BaTeS2O8 [C2/m]; r²SCAN shifted to the HSE06 gap; long-wavelength refractive index 1.82; clamped-ion dielectric permittivity ε(∞) 3.32; refractive index at 589 nm 1.86; long-wavelength Δn 0.168; 589 nm birefringence 0.182; Vd 30
Ti2RhIr5 [Pbam]; r2SCAN; cell volume per atom 14.2 Å³ per atom
tetragonal hafnium manganese boride (Hf2MnB2) [P4/mbm]; r2SCAN; density of states at the Fermi level 0.28 per eV per atom
orthorhombic La3CuGa2 intermetallic [Pnma]; r2SCAN; density of states at the Fermi level 0.58 per eV per atom
monoclinic C10H16Cl5Cu3N4Se2 [C2/c]; r²SCAN + SOC; spin splitting ΔEVB 0.00 meV; valence-band spin-splitting strength αv 0.00 eV Å; spin splitting of the conduction band 0.00 meV; SOC-induced spin-splitting parameter α (conduction band) 0.00 eV Å
monoclinic sodium calcium tungsten oxide (Na2Ca2WO6) [C2/m]; r2SCAN; convex hull distance ΔE_hull 60 meV/atom; cohesive energy 5.46 eV atom⁻¹; calculated density 4.39 g/cm3; ΔHf (incl. SOC) -2.610 eV atom⁻¹
monoclinic CdKSbTe3 [P21/m]; r²SCAN+rVV10; Sb 5p PDOS per atom integrated over occupied states 2.7; Te 5s PDOS per atom integrated over occupied states 1.9; DOS-weighted average of E − E_VBM over occupied Te 5s states -10.53 eV; Te 5p PDOS per atom integrated over occupied states 4.7; DOS-weighted average of E − E_VBM over occupied Te 5p states -1.89 eV
BaCaPtSi3 [Fmmm]; r2SCAN; absorption cross section per unit volume of a small sphere in water from 400 to 700 nm 14 μm²/μm³; absorption cross section per unit volume of a small sphere in water from 700 to 1350 nm 7.7 μm²/μm³